Simulation summary

revPBE predicts that Zn6Sr3AsP2Sb3 [#157] has a volume of 25.7 Å³/atom.
DFT-PBE predicts that MgSiO3 [#12] has a calculated band gap of 4.60 eV. Experimentally, MgSiO3 (enstatite, Pbca) has a band gap of 8.8 eV (300 K, normal-incidence specular reflectance).
DFT-PBEsol gives a film, in (110) orientation, of Fe (about 10 Å thick, with ruthenium in place of the outermost iron) a calculated band gap of 0.00 eV.
B3LYP gives Ge3Si3N8 [#174] a calculated largest spacing between adjacent energy levels near the Fermi level of 5.067 eV and a calculated gap between the highest occupied and lowest unoccupied levels of 5.067 eV.